Calculated properties

When AuPS2 in Cm is calculated with r²SCAN+D3(BJ), the cell volume per atom is 21.6 Å³/atom.

We ran r2SCAN on RuRh3Al4 in P4/mmm and found that its electronic density of states near the Fermi level (within about 0.2 eV) is 0.208 states/eV per atom.